DFT results

Calculations on an In atom (neighbours O at 2.13, 2.14, 2.18, 2.23, 2.24 and 2.26 Å; nearest metal Ga at 3.04 Å; 4.94 Å from the defect) at an O vacancy (charge +1; the missing O was bonded to 2 In and 1 Ga; nearest metals Ga at 1.8 Å, In at 2.4 Å, In at 3.0 Å, Zn at 3.1 Å and In at 3.4 Å) in low-density a-InGaZnO4 model with ρ = 5.53 g·cm⁻³ with r²SCAN (remark: not checked against measurements; a learned potential made the glass; it may ionize in a larger cell; this method's Ga and In couplings were 30 to 70% too small in two measured radicals; the isotropic part lacks core polarization; this form is never the stable one in HSE06) yield an isotropic part of the ¹¹⁵In hyperfine tensor of 141 MHz, a ¹¹⁵In hyperfine interaction along the principal axis of weakest coupling of 137 MHz, a ¹¹⁵In hyperfine interaction along the principal axis of second-strongest coupling of 138 MHz and a ¹¹⁵In hyperfine interaction along the principal axis of strongest coupling of 147 MHz.